Calculated properties

monoclinic Sc4ZrO in C2/c; r²SCAN; atomic volume 19.9 Å³/atom